| Crystal | System | Theory | Net spin on all the As atoms [electrons] | Net spin on all the Ga atoms [electrons] |
|---|---|---|---|---|
| cubic gallium monoarsenide | antisite Ga on the As sublattice complexed with a vacancy on the As sublattice, charge 0, spin 1/2, about C1 symmetry | r2SCAN on HSE06 geometries | 0.37 | 0.63 |